First-principles data

Task: estimate the DFT (r2SCAN) result for NiSnTe in Pmn21 (remark: metallic, and in good metals electrons carry most of the heat).
Answer: B/G ratio 1.88, speed of sound (longitudinal) 4.34 km/s, vt 2.42 km/s, mean sound velocity vm 2.70 km/s, Debye temperature 288 K and minimum lattice thermal conductivity κ_min 0.66 W/mK